Calculated properties

Calculations on monoclinic Pb6SSe2Te3 in C2/m, monoclinic with PET-OMAD-S (machine-learned potential) yield a lowest optical phonon at the zone centre (negative if imaginary) of 32.81 cm⁻¹.

With MACE-MPA-0 (machine-learned potential), we obtain for trigonal LaAl3O6 in P3m1, trigonal a lowest optical phonon at the zone centre (negative if imaginary) of 37.77 cm⁻¹.